First-principles data

Formula  Theory  Remark  Adsorption energy relative to the free atom (negative = bound) [eV]
single Mo adatom on Cu(111) with 0.25 ML Sb substituted into the top layer  RPBE  the same calculation in r2SCAN+rVV10 missed its lab check on metal adatoms; functionals disagree on its spin; the added element's arrangement is assumed  -2.043
single Cu adatom on 1 ML pseudomorphic Nb/Mo(110)  DFT (PBEsol)  the same calculation in r2SCAN+rVV10 missed its lab check on metal adatoms; the added element's arrangement is assumed  -3.781
single Cu adatom on W(110) with 0.25 ML Mg substituted into the top layer  r2SCAN+rVV10  this method missed its lab check on metal adatoms; the added element's arrangement is assumed  -4.098
one Ru ad-atom on Ru(0001) covered by 1.0 ML of pseudomorphic W  r2SCAN+rVV10  this method missed its lab check on metal adatoms; the added element's arrangement is assumed  -6.576